DFT results

Formula; Symmetry; Method; Volume [Å³/atom]
V4AlZn5; P1, No. 1; PET-OMat-S (machine-learned potential); 14.2